Computed values

Q: What does rev-vdW-DF2 give for the reaction Ru(C6H6)(chd)* + O* → Ru(cyclo[CH2CHCHCHCHCH])(C6H6)* + OH* on Ru(0001) precovered with 5.0 O per nm² (1.59 nm² cell, chd: 1,3-cyclohexadiene)?
A: The stretched C-H bond length in the TS geometry (bond breaking) is 1.41 Å, the H-O bond length in the transition state (forming bond) is 1.20 Å, the absolute value of the transition-state imaginary frequency, frozen slab is 1364 cm^-1, the net Bader charge of the adsorbate at the transition state is -0.07 e and the ZPE difference between transition state and initial state is -0.12 eV.